First-principles data

We ran r2SCAN+rVV10 on the reaction Si-H* + PO(OMe)3 → Si-PO(OMe)2* + MeOH (ligand exchange on a hydrogen-ended surface) on H:Si(100)-2×1 with both atoms of every dimer singly terminated (simulation cell of area 1.18 nm²) and found that its length of the new P-Si bond in the product is 2.26 Å.